Calculations on gas-phase InCl₂⁺ production via e⁻ + In(SiCl₃)Cl₂ → InCl₂⁺ + SiCl₃ + 2e⁻ with CCSD(T)//ωB97X-D3(BJ) (remark: not checked against measurements) yield a thermochemical threshold at 0 K of 10.68 eV.
Calculations on B migration by the interstitial mechanism in zinc-blende AlAs [F-43m] (path: the lowest for long-range travel, charge -1) with HSE06 (remark: a rival form or path lies close; not checked against measurements) yield a pressure derivative of the migration barrier, dE_m/dP of -7.1 Å3, a dE_m/dε for in-plane biaxial strain, (001) plane (ε > 0 in tension, min. over orientations) of -30 meV/%, a maximum ∂Em/∂ε_biax over orientations, (001) plane, tensile strain positive of 101 meV/%, a lower limit over orientations of the slope of hopping barrier versus tensile strain, uniaxial loading along [110] of -116 meV/% and a maximum strain derivative of the migration barrier over orientations, uniaxial stress along [110] (tensile strain positive) of 90 meV/%.
Calculations on a surface O atom (bonded to 2 Hf, and to Si of the adsorbate; 0.4 Å below the adsorbate-free surface's top heavy atom) beside reacted SiMe3Cl (split into C3H9Si (on O) and Cl (on Hf)) on bare non-crystalline HfO₂ (adsorbed at a surface density of 0.84 × 10¹⁴ per cm²) with r2SCAN ΔSCF on r2SCAN+rVV10 geometries (remark: its lab check passed, but had no case like this; one small patch, and a learned potential made the glass; other products may be lower) yield an O 1s BE (vs. E_vac of the adsorbate-free surface, one-point calibration to experiment) of 536.25 eV, an O 1s relative binding energy (substrate line set to zero) of 0.65 eV, an initial-state contribution to the O 1s core-level shift relative to the substrate peak of 0.16 eV and a final-state (screening) contribution to the O 1s binding energy shift from the substrate line of 0.49 eV.
With PBEsol on HSE06 geometries, we obtain for the Fe(Ga)-Zn(Ga) associate in β-Ga₂O₃ (charge +2, spin 3, on the Ga site with 4 O at a mean 1.84 Å and the Ga site with 6 O at a mean 2.00 Å, about C1 symmetry, nucleus: O with 3 Ga at 1.86 to 2.02 Å, 6.53 Å from the atom with the most spin) (remark: the ground state is unsure; not a gapped ground state in this method) a ¹⁷O Fermi contact term of -5.67 MHz, a ¹⁷O dipolar hyperfine coupling T (A∥ = a_iso + 2T) of -6.74 MHz, a nuclear quadrupole coupling constant of ¹⁷O of 1.07 MHz and a spin-up minus spin-down electron count in the atom's Voronoi cell of 0.254 electrons.
With optB88-vdW//rev-vdW-DF2, we obtain for HCOO adsorbed on Mo(110) precovered with 4.5 N(CH3)2 per nm² (1.12 nm² cell) (remark: the same calculation in rev-vdW-DF2 missed its lab check on clean surfaces; the layer rearranges into a higher form than its reference, and a lower one may exist; an adsorbed state may be short-lived) a formation energy w.r.t. H₂O(g) + CH₄(g) + H₂(g) of 0.38 eV and an adsorption energy relative to that on the clean surface (positive = destabilized) of 0.64 eV.
Calculations on the reaction Ru(cymene)(chd)* → Ru(chd)* + cymene* on Ru(0001) precovered with 5.0 O per nm² (1.59 nm² cell, chd: 1,3-cyclohexadiene, cymene: p-cymene) with harmonic transition-state theory on RPBE//rev-vdW-DF2 (remark: any barrier to entering the layer is left out; DFT didn't follow the whole path; may be too fast, as any rise to the separated fragments isn't counted) yield a base-10 logarithm of the reaction probability per incident gas molecule at 300 °C, if not blocked by the layer of -28.4.
With ωB97M-V/SMD//B3LYP-D4, we obtain for Si–Ge scission in SiGe by F⁻(aq) with NH₄⁺(aq) (cluster model: SiH₂(GeH₃)-GeH₃) (associative route in 1 M pre-associated etchant with 3 extra explicit solvent waters) (remark: this method missed its lab check) a product-complex free energy at 25 °C, referenced to the free reactants of -13.8 kJ mol⁻¹.
With HSE06 on r2SCAN geometries, we obtain for an extra Ir atom in amorphous hydrogenated SiC (SiC:H) containing 42% H (Fermi energy at midgap) (remark: not checked against measurements; the glass is a bond-switching model; no lower charge was tried) an energetically favoured charge state of -1 e.
With r2SCAN, we obtain for an O atom (neighbours Zn at 1.92 Å (which has 4 O), Zn at 2.02 Å (4 O), Zn at 2.05 Å (3 O), In at 2.23 Å (5 O); 2.67 Å from the defect) at interstitial H (charge -1; as H on metal; nearest metals Zn at 1.7 Å, In at 2.1 Å, In at 3.0 Å, Zn at 3.3 Å and In at 3.9 Å) in amorphous indium zinc oxide with an atomic In:Zn ratio of 2:1 (remark: not checked against measurements; a learned potential made the glass; usually not the lowest form at this charge; without the cell's charged background, about 0.2 eV higher per unit of positive charge; with the core hole its sign may differ) an initial-state O 1s core-level shift (CLS) from the mean O binding energy in the defect-free film of -0.42 eV and a ΔEB(O 1s, initial state) with respect to the same site in the defect-free cell of -0.44 eV.
Calculations on a Ga atom (bonded to 4 O; 2.67 Å from the defect) at an O vacancy with one H 3.5 Å away (charge -1; as H on metal; the missing O was bonded to 2 In and 1 Zn; the metals nearest to the vacant site are In at 1.6 Å, Zn at 1.7 Å, Zn at 1.8 Å, In at 3.6 Å and Zn at 4.0 Å) in amorphous In-Ga-Zn-O (In:Ga:Zn = 2:1:2) with LAK on r2SCAN geometries (remark: such values missed their lab check; a learned potential made the glass; metals trap two of the electrons, and in HSE06 such forms are almost never as stable as charge +1) yield a C_Q(⁷¹Ga) of 15.0 MHz.
With r2SCAN+rVV10, we obtain for fluorinated MgO(111) with 13.1 bridging F per nm² and 6.6 adsorbed HF per nm² (surface area of 0.92 nm² per cell) (remark: a rebuilt layer, which a real surface needn't reach; from a provisional projection) a mean ICOHP of the intact back bonds to F, O before the modification (lifted surface Mg bonded to 2 F of the added atoms) of -1.32 eV and a mean ICOHP of the intact back bonds to F, O after the modification (lifted surface Mg bonded to 2 F of the added atoms) of -1.14 eV.
Calculations on a Cl atom (in Cl3Ti; bonded to Ti; accepting 2 H bonds from N; one of 2 alike) of the adsorbed product of the step N-H* + TiCl4 → N-TiCl3* + HCl on NH₂/H-terminated AlN(10-10) (one NH₂ on each top-layer Al, one H on each top-layer N) (adsorbed at a surface density of 1.08 × 10¹⁴ per cm²) with r2SCAN ΔSCF on r2SCAN+rVV10 geometries (remark: its lab check passed, but had no case like this; the product may have lower forms) yield a Cl 2p3/2 BE (vs. E_vac of the adsorbate-free surface, one-point calibration to experiment) of 202.09 eV.
With ωB97M-V/SMD//B3LYP-D4, we obtain for the aqueous cleavage of the Ta-O bond of TaO(OH)2-OTaO(OH)2 (a cluster model of Ta2O5) by water (no further explicit waters, etchant at 1 mol/L, hydrolysis) (remark: this method missed its lab check; the change with temperature is unreliable; the metal has fewer neighbors than in many solids, so may react far more easily than its film; the metal may hold too few waters; ωB97M-V's barriers on metals are below measured ones; forms with a further bridge, which can be much lower, were left out) a free energy of activation ΔG_act (80 °C, max. rise from reactants or any prior minimum) of 48.2 kJ mol⁻¹, a log10 k (Eyring, per bond, k in s⁻¹, 80 °C, pure water) of 5.7, a free energy of activation ΔG_act (160 °C, max. rise from reactants or any prior minimum) of 49.7 kJ mol⁻¹ and a log10 k (Eyring, per bond, k in s⁻¹, 160 °C, pure water) of 7.0.
With TASK, we obtain for an O vacancy near the interface of SiO2 on the polar faces of 4H-SiC (model 3) (2.3 Å into the amorphous SiO2 from interface 2, the C face, (000-1), of 4H-SiC against SiO2, at a site bonded to 2 Si) (remark: one site in one model; shallow levels aren't counted) a charge state stable throughout the bandgap of 4H-SiC of 0.00 e.
Calculations on the reaction Pt(CH3)3Cp(g) + 71/4 O3(g) → Pt(s) + 8 CO2(g) + 21/4 H2(g) + 71/4 O2(g) + 7/4 H2O(g) with optB88-vdW//rev-vdW-DF2 (remark: this method missed its lab check, putting depositions too far uphill) yield an E_elec(products) − E_elec(reactants) of -60.87 eV, a reaction Gibbs energy at 200 °C with all gaseous species at partial pressures of 1 bar of -70.28 eV, a reaction Gibbs energy at 300 °C with all gaseous species at partial pressures of 1 bar of -72.13 eV and a reaction Gibbs energy at 400 °C with all gaseous species at partial pressures of 1 bar of -73.95 eV.
Calculations on Re on Al's site in alpha-Al2O3 [R-3c] (charge +2, spin 1, about C1 symmetry, nucleus: Al with 6 O at 1.81 to 2.05 Å, 2.9 Å from the atom with the most spin) with PBEsol on HSE06 geometries yield a quadrupole coupling constant CQ(²⁷Al) of -3.52 MHz and a spin-up minus spin-down electron count in the atom's Voronoi cell of 0.006 electrons.